At the LDA on r²SCAN+rVV10 geometries level, a free-standing Hf0.5Zr0.5O2 slab (parent phase: polar orthorhombic Pca21, orientation: (010), cation layers: 2) ([001] polar axis, Hf and Zr on alternating atomic planes, H2O adsorbed on both surfaces at 2 per 27 Å² each) (remark: not checked against measurements; sensitive to the arrangement of H) shows a magnitude of the difference between its faces' vacuum levels of 0.00 eV.
At the r²SCAN+rVV10 level, a freestanding HfO2 membrane with (110) faces and 8 cation layers, derived from the monoclinic P21/c polymorph (HF uptake: 1 per 38 Å² per face) (remark: not checked against measurements; sensitive to the arrangement of H) shows a magnitude of the difference between its faces' vacuum levels of 0.00 eV and a change in ionisation energy from the bare film (from the bulk band edge, mean of both faces) of 1.56 eV.
At the r²SCAN on r²SCAN+rVV10 geometries level, a freestanding rutile-type TiO2 (P42/mnm) nanosheet with (110) faces and a thickness of 4 cation layers (2×1 surface unit cell, area 38 Å², H2O adsorbed on both sides, 2 on each) (remark: not checked against measurements; sensitive to the arrangement of H) shows a magnitude of the difference between its faces' vacuum levels of 0.00 eV.
According to HSE06 on r²SCAN+rVV10 geometries, a free-standing ZrO2 slab (parent phase: polar orthorhombic Pca21, orientation: (100), cation layers: 4) (polar c axis, coverage of 2 H2O per 26 Å² on each face) (remark: not checked against measurements; sensitive to the arrangement of H) has a magnitude of the difference between its faces' vacuum levels of 0.01 eV and a change in ionisation energy from the bare film (from the bulk band edge, mean of both faces) of -1.63 eV.